First-principles data

formula & space group & functional & remark & ΔH_f [eV atom⁻¹] & expt. \\
\hline
NaI & Fm-3m & DFT-r2SCAN & doubtful: it includes the strain energy of another functional's geometry & -1.61 & formation enthalpy = -69 kcal/mol (rock salt) \\
In₂GaAsSb₂ & Imm2 & DFT-PBEsol & - & 0.00 & - \\